DFT results

crystal	symmetry	case	theory	density of states within about 0.2 eV of the Fermi level [states/eV per atom]	energy relative to the unstrained cell [meV/atom]	uniaxial stress, positive in tension [GPa]
hexagonal ZrO	P-62m	+1.6% uniaxial strain along [1-100]	HSE12	0.016	3.271	5.147